pristine (0001) facet of β-phase Si3N4, C atom (in C4H11NSi; bonded to 3 H and Si) of reacted SiMe3(NMe2) (split into C4H11NSi (on N and Si), H (on N) and CH3 (on Si)), adsorption density 0.67 nm⁻² by r2SCAN ΔSCF on r2SCAN+rVV10 geometries (remark: not checked against measurements; the surface is metastable, as it has a lower form; other products may be lower) -> binding-energy offset of the C 1s XPS peak from that of C bonded to 3 H and one Si in gas-phase N-(trimethylsilyl)dimethylamine 0.63 eV, initial-state component of the C 1s chemical shift with respect to C with one Si and 3 H neighbours in N,N-dimethyltrimethylsilylamine vapour 1.81 eV, screening part of the carbon 1s core-level shift measured from C with 3 H and one Si as bonded neighbours in SiMe3(NMe2) vapour -1.18 eV
SiBrCH3 adsorbed on Si-terminated TaSi2(10-12) by rev-vdW-DF2 -> shortest bond between an Si atom of the adsorbate and an Si atom of the surface 2.37 Å, smallest bond length between Si of the adsorbate and Ta of the surface 2.60 Å, length of the C–H bond in the adsorbed state 1.10 Å, length of the C–Si bond in the adsorbed state 1.88 Å, length of the Si–Br bond in the adsorbed state 2.28 Å
CoCp(CO)2 adsorbed on Si(100)-(2×1), with one Cl on each dimer atom, not dissociated, surface concentration 0.85E14 cm-2 by ωB97M-V//r2SCAN+rVV10 (remark: not checked against measurements) -> binding energy to the surface (negative if bound) -0.47 eV
polar Pca2₁ phase of Hf0.5Zr0.5O2 with 3.12 cat.% Lu and 3.12 cat.% Ta, stress-free cell, one SQS of composition Hf15Zr15LuTaO64, uniform +P to -P reversal, polar ↔ spacer layers by HSE06 on r2SCAN+rVV10 geometries (remark: another path to the same state is lower) -> computed band gap (at the transition state) 5.78 eV
the reaction MoO(OH)Br2* → MoO2Br2* + H* on Mo(110) by harmonic transition-state theory on rev-vdW-DF2 (remark: this method missed its lab check on barriers) -> log10 of the forward rate coefficient in s⁻¹ at 200 °C 9.5, log10 of the forward rate coefficient in s⁻¹ at 300 °C 10.2, log10 of the forward rate coefficient in s⁻¹ at 400 °C 10.6, log10 of the reverse reaction rate per site in s⁻¹ at unit coverages and 300 °C 0.1
wz-Al0.67Sc0.33N:Mg,Hf with 2.08% Mg and 2.08% Hf as percentages of all cation sites, no applied stress, one SQS realization with cell contents Al30Sc16HfMgN48 by DFT (PBEsol) -> ε_⊥(0) relative to c at fixed strain 10.06, static dielectric constant along c at fixed strain 14.45
SrAuIn (Pnma, #62), r2SCAN-relaxed structure, b < a < c by r2SCAN + Boltzmann transport with a constant mean free path (remark: this method missed its lab check; the mean Hall coefficient's sign depends on the scattering that is assumed; the bands' parts of the mean Hall coefficient nearly cancel, so unequal scattering could change even its sign) -> weak-field ordinary Hall coefficient at 295 K with the magnetic field along the a axis -1.25 ×10⁻¹⁰ m³/C, initial slope dρ_H/dB of the ordinary Hall resistivity for B ∥ b at 295 K (negative if electron-like) -1.60 ×10⁻¹⁰ m³/C, weak-field ordinary Hall constant at 295 K for a c-axis field (positive if hole-like) 0.718 ×10⁻¹⁰ m³/C, direction-averaged ordinary low-field Hall coefficient R_H at 295 K (negative for electrons) -0.713 ×10⁻¹⁰ m³/C
Σ13 coincidence site lattice (510)[001] symmetric tilt boundary in body-centred cubic Nb by DFT (PBEsol) (remark: the same calculation in r2SCAN missed its lab check) -> σ_GB (grain boundary energy) 1.162 J/m^2
hydroxylated monoclinic HfO2(-111) (2.3 terminal OH nm⁻², 2.3 bridging OH nm⁻²), etch step *Hf + *OH + HI(g) → *Hf-I + H2O(g) (HI turning OH into H2O), surface area of 1.31 nm² per cell by HSE06-D3(BJ)//r2SCAN+rVV10 (remark: not checked against measurements) -> initial-state adsorption energy E_ads (negative values indicate binding) -0.65 eV, energy of reaction between the separated reactants and the separated products -0.69 eV, energy of the separated products relative to the separated reactants, at the most favourable site found -0.75 eV, energy of the adsorbed product state with respect to the separated reactants -1.84 eV, ΔE_des of the gaseous product 1.15 eV
the gas-phase reaction [Ti(SH)4]2 → 2 Ti(SH)4 by a collision-limit estimate on ωB97M-V//PBE0-D3(BJ) (remark: not checked against measurements; at the collision or kT/h limit) -> log10(k∞,max/s⁻¹) at 300 °C 13.1
a-Ta2O5 slab with 4.7 surface OH per nm², reaction O-H* + HfCl4 → O-HfCl3* + HCl at a full inhibitor layer of acetic acid (bound by AcOH + OH* → C2H3O2* + H2O; 3.9 per nm²), less one molecule per cell,, A = 1.27 nm² per cell by HSE06-D3(BJ)//r2SCAN+rVV10 (remark: not checked against measurements; one patch of a glass that a learned potential made; other bonds change too; the slab has a lower form) -> adsorbed-product state energy with respect to the isolated reactants -2.08 eV, E(separated products) − E(separated reactants) -1.59 eV
amorphous In-Zn oxide (In:Zn = 2:1), Zn atom (bonded to 5 O at 1.94 to 2.26 Å), defect-free, quenched sample 1 by HSE06 on r2SCAN geometries (remark: such values missed their lab check; a learned potential made the glass) -> ⁶⁷Zn quadrupole coupling constant (C_Q) 21.9 MHz
low quartz (SiO2), interstitial silver (Ag_i), charge +2, spin 1/2, about C2 symmetry, nucleus: O with 2 Si at 1.57 to 1.63 Å, 4.16 Å from the atom with the most spin, mean of 2 alike by DD-PBE0 on HSE06 geometries -> ¹⁷O A_iso -0.59 MHz, ¹⁷O dipolar hyperfine coupling T (A∥ = a_iso + 2T) -1.00 MHz, oxygen-17 quadrupole coupling constant (QCC) -5.44 MHz, spin-up minus spin-down electron count in the atom's Voronoi cell 0.005 electrons
second intermediate in the aqueous cleavage of the Si-Si bond of SiH2(OH)-Si(SiH3)2GeH3 (a cluster model of SiGe) by HF, 3 further explicit waters, etchant at 1 mol/L, associative path; at this point: with the bond broken and a new group on the center by B3LYP-D4/C-PCM -> Si-Si bond distance (bond to the leaving group) 4.778 Å, internuclear separation R(Si–F) of the new bond 1.629 Å, angle between the newly formed bond and the leaving-group bond 146 degrees
gas-phase dissociation Ir(EtCp)(CO)2⁺ → Ir(CO)2 + EtCp⁺ by ωB97M-V//ωB97X-D3(BJ) (remark: not checked against measurements; a ground state's spin is unsure) -> D(0 K) 4.82 eV
polar o-ZrO2 with 3.12% of the cations replaced by Ba and 1.56% of the O sites left vacant as compensation, +1% biaxially strained (001) film, disorder represented by a single Zr31BaO63 SQS, concerted polarization flip along the tetragonal pathway by HSE06 on r2SCAN+rVV10 geometries (remark: the tetragonal structure is no minimum here, so the path may pass by others) -> computed band gap (at the transition state) 5.31 eV
one Br-for-Si substitution 4.4 Å deep in tetragonal WSi2(112) with Si termination by RPBE on rescaled rev-vdW-DF2 geometries (remark: the same calculation in rev-vdW-DF2 missed its lab check on pure metals) -> formation energy of substitutional Br on the Si site relative to HBr(g) − 1/2 H2(g) and Si(s) 4.68 eV
the gas-phase dissociation Ni(C2H4)(CO)2 → Ni(C2H4)(CO) + CO by ωB97M-V//ωB97X-D3(BJ) (remark: not checked against measurements) -> 0 K bond dissociation energy 1.49 eV
dissociative electron attachment to gas-phase GeCl(NH2)3 yielding Ge(NH2)3⁻ + Cl by ωB97M-V//ωB97X-D3(BJ) (remark: not checked against measurements) -> thermodynamic threshold (T = 0 K) 2.74 eV
bare Cu(111), O atom (bonded to S, and to 2 Cu of the surface) of intact adsorbed SO2, coverage 1.14 per nm² by PBEsol ΔSCF on r2SCAN+rVV10 geometries -> binding energy E_b of the oxygen 1s level with respect to the Fermi energy after calibration to one experimental line 530.50 eV
H-covered Si0.5Ge0.5(100) surface (2×1, 1 H on each dimer atom), etch step (*Ge)(*Si)Si(OH)2 + H2O(g) → (*Si)Si(OH)3 + *GeH (H2O breaking the Si-Ge back bond; once the site has reacted with 1 H2O), at the Si that starts bonded to O at 1.64, O at 1.65, Si at 2.36 and Ge at 2.40 Å, whose 2.40 Å bond breaks, 1.22 nm² cell by transition-state theory on HSE06-D3(BJ)//r2SCAN+rVV10 with a ωB97M-V cluster correction (remark: r2SCAN+rVV10 missed its lab check on barriers; one random arrangement of the alloy) -> log10(r/s⁻¹) for barrier crossing per vacant site from the gas at 1 Torr and 25 °C -10.9, log10(r/s⁻¹) for barrier crossing per vacant site from the gas at 1 Torr and 250 °C -5.6, log10(r/s⁻¹) for barrier crossing per vacant site from the gas at 1 Torr and 600 °C -2.6, log10 of the elementary-step rate constant in s⁻¹ from the adsorbed state at T = 25 °C -7.4, log10 of the elementary-step rate constant in s⁻¹ from the adsorbed state at T = 250 °C 0.7, log10 of the elementary-step rate constant in s⁻¹ from the adsorbed state at T = 600 °C 5.0
the gas-phase oxidative addition Pt(PF3)3 + Si2H6 → Pt(SiH3)2(PF3)3 by ωB97X-D3(BJ) -> activation entropy at 298 K and 1 bar relative to the separated reactants on the singlet surface -162.3 J/(mol K), ΔZPE‡ (singlet, relative to separated reactants) 5.0 kJ mol⁻¹
reduced-density amorphous InGaZnO4 (ρ = 5.53 g cm⁻³), Ga atom (with a share of the trapped electrons; neighbours O at 1.96, 1.97 and 1.97 Å; nearest metal Zn at 2.66 Å; 1.22 Å from the defect) at an O vacancy (charge 0; the missing O was bonded to 2 Ga and 2 Zn; nearest metals Ga at 1.2 Å, Zn at 1.8 Å, Zn at 1.9 Å, Ga at 2.6 Å and Ga at 2.9 Å) by DFT (r2SCAN) (remark: such values missed their lab check; a learned potential made the glass) -> quadrupole interaction constant C_Q of the ⁷¹Ga nucleus 16.3 MHz, η (EFG) 0.68
pristine RuAl (110) facet, C atom (bonded to H and 2 C, and to Ru of the surface; one of 2 alike) of intact adsorbed CoCp2, adsorption density 1.00 nm⁻² by PBEsol ΔSCF on r2SCAN+rVV10 geometries (remark: its lab check passed, but had no case like this; partly dissociated, with a bond stretched by over 18%; at best metastable, as a reacted form is lower) -> binding energy E_b of the carbon 1s level with respect to the Fermi energy after calibration to one experimental line 284.08 eV